Crystal & Space group & Case & Theory & Volume [Å³ per atom] \\
\hline
Li$_{22}$PdTe$_{12}$ & P$\bar{4}$m2 & - & DFT (r2SCAN) & 23 \\
Mn$_2$O$_5$Y$_2$ & P$\bar{3}$m1 & - & r2SCAN+U & 13 \\
SnMoN2 & Pmn21 & - & r2SCAN+rVV10 & 14 \\
CaMnO$_6$YZr & Cc & - & DFT (r2SCAN) & 12 \\
Ca$_2$NiP$_3$Zn$_2$ & P6$_3$/mmc & - & DFT (r2SCAN) & 18 \\
Fe$_{11}$O$_{16}$ & Pm & - & r2SCAN+U & 11 \\
La$_2$PuTh$_2$ & R$\bar{3}$m & - & r2SCAN+rVV10 & 32 \\
CCaTaW & Cmcm & - & DFT (r2SCAN) & 19 \\
O$_6$SiSn$_2$ & P2$_1$2$_1$2 & - & r2SCAN+rVV10 & 10 \\
Ge$_2$K$_3$NaSi$_2$ & Pnma & - & DFT (r2SCAN) & 32 \\
CuO$_5$Zr$_2$ & P$\bar{1}$ & - & DFT (r2SCAN) & 11 \\
F$_2$INa$_{15}$O$_{18}$Sn$_4$ & P2 & - & r2SCAN+rVV10 & 12 \\
Se$_5$Ti$_2$ & P$\bar{3}$m1 & - & r2SCAN+rVV10 & 22 \\
Al$_2$AuCr & P$\bar{1}$ & - & DFT (r2SCAN) & 16 \\
Cd8Te7Se & F-43m & - & r2SCAN+rVV10 & 34 \\
AgBa$_2$O$_3$ & Immm & spin polarization neglected & DFT (r2SCAN) & 18 \\